Task: estimate the RPA@r2SCAN result for PbNb₂ (I4/mmm, No. 139).
Answer: formation energy per atom 0.0 eV/atom

Q: What does PET-OMat-S (machine-learned potential) give for LiGaC (F-43m)?
A: The formation energy per atom is 0.1 eV/atom.